Simulation summary

crystal & functional & remark & stretched Si-F bond length in the TS geometry (bond breaking) [Å] & rigid-slab imaginary frequency at the first-order saddle point, given as a positive number [1/cm] & transition-state net Bader charge of the adsorbate [e] & zero-point energy contribution to the forward activation barrier [eV] \\
\hline
SiF3CH3* → SiF2CH3* + F* elementary reaction on Si-terminated ZrSi2 ((021) facet, axes c < a < b) & rev-vdW-DF2 & DFT didn't follow the whole path & 1.76 & 80 & -0.37 & -0.03 \\